DFT results

DFT (LDA) gives hexagonal AgHf₂N (P6₃/mmc, #194) a formation enthalpy of -1.23 eV per atom.
DFT-PBEsol predicts that orthorhombic CoFeMn (Cmmm, #65) (periodic 1/1 multilayer) has a formation enthalpy of 0.08 eV per atom.
DFT-PBEsol gives LaCePt8 (P4/mmm) (1 + 1 superlattice) a formation enthalpy of -0.50 eV per atom.
PET-OMat-S (machine-learned potential) gives monoclinic AgLi₃H₄S₄ (P2, #3) a ΘD (elastic) of 232.2 K.
hybrid DFT (HSE06) gives monoclinic Hg₂Cd₂Mg₂S₄TeSe (Cm, #8) (periodic 2/2 multilayer) a mean atomic volume of 26.8 A^3/atom.
hybrid DFT (HSE06) predicts that tetragonal Cd₆YLa (P4/mmm, #123) (periodic 1/1 multilayer) has a calculated energy gap of 0.00 eV.
DFT-PBEsol gives monoclinic PbInTi₄ (C2/m, #12) (periodic 2/2 multilayer) a formation enthalpy of -0.16 eV per atom.
rev-vdW-DF2 gives a sheet of In2SeS (two layers, parallel, S over In) a calculated direct gap Eg,dir of 1.096 eV.